r2SCAN on r2SCAN+rVV10 geometries predicts that an O atom (in C5O5W; bonded to C; one of 5 alike) of the adsorbed product of the step W(CO)6 → W(CO)5* + CO* on clean Cu(111) (coverage 1.14 per nm²) (remark: the product may have lower forms) has a ground-state partial charge on O from Bader analysis of -1.15 e, a Bader charge of O with the core hole (hole charge included) of -0.74 e, an adsorbate's uptake of Bader electrons in response to core ionisation (overstates the charge transfer) of 0.79 and a difference between the highest and lowest initial-state O 1s shifts of like atoms of 0.12 eV.
r2SCAN meta-GGA gives the Al-F pair (Al(Hf)–F(O)) in ordered Hf0.5Zr0.5O2 in Pc (polar orthorhombic phase, Hf and Zr in alternate (001) planes, charge -2, on the O site with 2 Hf at 2.04 to 2.13 Å and 1 Zr at 2.17 Å) a Bader partial charge q on one oxygen atom lying 3.6 Å from the defect center of -1.35 e, a Bader partial charge q on one zirconium atom lying 3.7 Å from the defect center of 2.64 e, a Bader partial charge q on one oxygen atom lying 3.7 Å from the defect center of -1.34 e, a Bader partial charge q on one hafnium atom lying 3.8 Å from the defect center of 2.65 e and a Bader partial charge q on one hafnium atom lying 5.6 Å from the defect center of 2.35 e.
r2SCAN on r2SCAN+rVV10 geometries predicts that an O atom (in C10H10O3Y; bonded to 2 O) of the adsorbed product of the step O-Y(C5H5)2* + O3 → O-Y(C5H5)(C5H5O3)* (earlier: YCp3 binds at O-H and loses Cp as CpH) on α-cristobalite SiO2(101) with 4.9 Q³ silanols/nm² (coverage 0.61 per nm²) (remark: the product may have lower forms; less sure, as electrons probably drifted into a level that the hole pulls down) has a Bader charge of O with the core hole (hole charge included) of 0.01 e and an adsorbate's uptake of Bader electrons in response to core ionisation (overstates the charge transfer) of 0.08.
r2SCAN on r2SCAN+rVV10 geometries gives an O atom (bonded to C, and to Al of the surface; O-C 1.21 Å, O-surface Al 1.87 Å; one of 2 alike) of intact adsorbed Mo(CO)6 on bare AlN(10-10) (coverage 1.08 per nm²) (remark: a bond of the surface opens) a ground-state partial charge on O from Bader analysis of -1.35 e, a Bader charge of O with the core hole (hole charge included) of -0.83 e, an adsorbate's uptake of Bader electrons in response to core ionisation (overstates the charge transfer) of 0.22 and a difference between the highest and lowest initial-state O 1s shifts of like atoms of 0.12 eV.
r2SCAN meta-GGA predicts that a Cl dopant on an O site in monoclinic ZrO2 (charge +3, on the O site with 3 Zr at 2.05 to 2.16 Å) (remark: metastable, as the same atoms form a lower defect) has a Bader partial charge q on one oxygen atom lying 2.1 Å from the defect center of -0.98 e, a Bader partial charge q on one oxygen atom lying 2.3 Å from the defect center of -1.15 e, a Bader partial charge q on one zirconium atom lying 2.3 Å from the defect center of 2.59 e, a Bader partial charge q on one zirconium atom lying 2.5 Å from the defect center of 2.62 e, a Bader charge on a single O atom at 2.7 Å from the defect centre, the lower of 2 distinct values there of -1.37 e and a Bader charge of one O atom 2.7 Å from the defect center (higher value of the 2 types at that distance) of -1.31 e.
r2SCAN on r2SCAN+rVV10 geometries predicts that an O atom (in C6H14O3V; bonded to V) of the adsorbed product of the step Si-H* + VO(OiPr)3 → Si-VO(OiPr)2* + iPrOH on Si(100)-(2×1), with one H on each dimer atom (coverage 0.85 per nm²) (remark: the product may have lower forms; less sure, as electrons probably drifted into a level that the hole pulls down) has a Bader charge of O with the core hole (hole charge included) of -0.55 e and an adsorbate's uptake of Bader electrons in response to core ionisation (overstates the charge transfer) of 0.49.
r2SCAN meta-GGA predicts that a Hf dopant on a La site in hexagonal La2O3 in P-3m1 (charge +1, on the O site with 4 La at 2.37 to 2.45 Å, atom: O with 1 Hf at 2.17 Å and 4 La at 2.61 to 2.87 Å, 2.2 Å from the defect) has a ground-state q_Bader(O) of -1.41 e and an O Bader charge variation ΔQ with respect to the perfect lattice of 0.03 e.
r2SCAN on r2SCAN+rVV10 geometries gives a surface O atom (bonded to 2 Ta, and to Ta of the adsorbate; 1.9 Å below the adsorbate-free surface's top heavy atom) beside the adsorbed product of the step O-Ta(NMe2)4* + H2O → O-Ta(NMe2)3(OH)* + HNMe2 (earlier: Ta(NMe2)5 binds at O-H and loses NMe2 as HNMe2) on amorphous Ta2O5 with 4.7 OH groups/nm² (coverage 0.79 per nm²) (remark: one small patch, and a learned potential made the glass; the surface is metastable, as it has a lower form; the product may have lower forms) a ground-state partial charge on O from Bader analysis of -1.26 e and a Bader charge of O with the core hole (hole charge included) of -0.78 e.
r2SCAN on r2SCAN+rVV10 geometries predicts that a surface O atom (bonded to Zn, and to Cl of the adsorbate; 0.7 Å above the adsorbate-free surface's top heavy atom) beside reacted ClF3 (split into ClF2 (on O and Zn) and F (on Zn)) on ZnO(0001) (wurtzite, hydroxylated, 5.6 bridging OH/nm²) (coverage 0.92 per nm²) (remark: the slab has an unscreened polarization field; other products may be lower; less sure, as electrons probably drifted into a level that the hole pulls down) has a Bader charge of O with the core hole (hole charge included) of -0.52 e.
r2SCAN meta-GGA gives an O atom (bonded to 1 Si at 1.62 Å and 1 Ti at 1.88 Å with an angle of 95°; bonded to the added Ti; 4.0 Å into the amorphous SiO2 from the electrode's outer plane) at Ti on Si's site (2.1 Å into the amorphous SiO2 from the electrode's outer plane) in a stack of TiN(001)/a-SiO2/TiN(001) stack with 1.7 extra O atoms per nm² (remark: one small model of the interface) a Bader partial charge q of oxygen (ground state) of -1.42 e and an increase in electron population on the core-hole atom from states within about 1 eV of the Fermi energy of -0.01.
r2SCAN on r2SCAN+rVV10 geometries gives a surface O atom (bonded to 2 Hf, and to Mo of the adsorbate; 0.3 Å below the adsorbate-free surface's top heavy atom) beside intact adsorbed MoF6 on HfO2(001) (monoclinic, clean surface) (coverage 0.95 per nm²) (remark: the surface is metastable, as it has a lower form; partly dissociated, with a bond stretched by over 18%; at best metastable, as a reacted form is lower; a bond of the surface opens) a ground-state partial charge on O from Bader analysis of -1.00 e.
r2SCAN meta-GGA predicts that the Y-O pair (Y(Al)–O(i)) in α-Al2O3 in R-3c (charge 0) has a Bader partial charge q on one oxygen atom lying 1.2 Å from the defect center of -0.78 e, a Bader partial charge q on one oxygen atom lying 1.8 Å from the defect center of -1.58 e, a Bader partial charge q on one oxygen atom lying 2.0 Å from the defect center of -1.61 e, a Bader partial charge q on one oxygen atom lying 2.1 Å from the defect center of -1.60 e, a Bader partial charge q on one oxygen atom lying 2.2 Å from the defect center of -0.96 e and a Bader partial charge q on one aluminum atom lying 2.3 Å from the defect center of 2.49 e.